DFT results

We ran r2SCAN on the jump of one solute Zn atom into a neighboring Ru vacancy in Ru in P6_3/mmc, hexagonal (hop length 2.7 Å, hop vector (1, 1, 0) in units of the lattice vectors a, b, c) (remark: not checked against measurements) and found that its energy barrier is 0.87 eV.